Simulation summary

With r2SCAN, we obtain for RuCo₄Ni₃ in Pmm2 (remark: doubtful) a wavenumber of the lowest-lying optical phonon at the Brillouin zone centre (negative if imaginary) of 61.76 cm⁻¹.

With PET-OMAD-S (machine-learned potential), we obtain for Sc₄HfCu₅ in P4/mmm a wavenumber of the lowest-lying optical phonon at the Brillouin zone centre (negative if imaginary) of 51.19 cm⁻¹.

With MACE-MPA-0 (machine-learned potential), we obtain for BeHgS2 in R3m a wavenumber of the lowest-lying optical phonon at the Brillouin zone centre (negative if imaginary) of 67.01 cm⁻¹.

With PBEsol, we obtain for Fe4PtNi3 in R3m a wavenumber of the lowest-lying optical phonon at the Brillouin zone centre (negative if imaginary) of -47.61 cm⁻¹.

With PET-OMat-S (machine-learned potential), we obtain for V₃Mo₂Pd in P4/mmm a wavenumber of the lowest-lying optical phonon at the Brillouin zone centre (negative if imaginary) of 79.65 cm⁻¹.

With PET-MAD-S 1.6 (machine-learned potential), we obtain for Mg₄YAg in Pmma a wavenumber of the lowest-lying optical phonon at the Brillouin zone centre (negative if imaginary) of 68.24 cm⁻¹.

With PET-OMat-S (machine-learned potential), we obtain for Hf₆CuAs₂ in P-62m a wavenumber of the lowest-lying optical phonon at the Brillouin zone centre (negative if imaginary) of 90.11 cm⁻¹.

Calculations on Hf4RuRh3 in I4/mmm with PBEsol yield a wavenumber of the lowest-lying optical phonon at the Brillouin zone centre (negative if imaginary) of 85.29 cm⁻¹.

Calculations on TiMo₂ in I4/mmm with EAM (force field) yield a wavenumber of the lowest-lying optical phonon at the Brillouin zone centre (negative if imaginary) of 177.9 cm⁻¹.

With PET-OMat-S (machine-learned potential), we obtain for Mg₂PbS₃ in P-3m1 a wavenumber of the lowest-lying optical phonon at the Brillouin zone centre (negative if imaginary) of 67.66 cm⁻¹.

Calculations on Ba₂RhPdGa in P4/nmm with PET-MAD-S 1.6 (machine-learned potential) yield a wavenumber of the lowest-lying optical phonon at the Brillouin zone centre (negative if imaginary) of 25.55 cm⁻¹.

With Stillinger-Weber (force field), we obtain for ordered Cd₀.₂₅Hg₀.₇₅S₀.₅Te₀.₅ in R3m a wavenumber of the lowest-lying optical phonon at the Brillouin zone centre (negative if imaginary) of 32.26 cm⁻¹.

Calculations on Fr₃IrF₆ in Fm-3m with PBEsol yield a wavenumber of the lowest-lying optical phonon at the Brillouin zone centre (negative if imaginary) of -52.69 cm⁻¹.

With PBEsol, we obtain for TiAuAl in F-43m a wavenumber of the lowest-lying optical phonon at the Brillouin zone centre (negative if imaginary) of 227.8 cm⁻¹.

Calculations on In6PSb5 in C2 with SevenNet-0+D3(BJ) (machine-learned potential) yield a wavenumber of the lowest-lying optical phonon at the Brillouin zone centre (negative if imaginary) of 38.13 cm⁻¹.

Calculations on Sc2SiTe in R-3m with PET-MAD-S 1.6 (machine-learned potential) yield a wavenumber of the lowest-lying optical phonon at the Brillouin zone centre (negative if imaginary) of 132.9 cm⁻¹.